r²SCAN+rVV10 gives an Ag interstitial in Cd30 S11 Se21 Sn1 in Cm, #8 (remark: may include the filling of a band) a binding energy of one added Ag atom of 0.18 eV.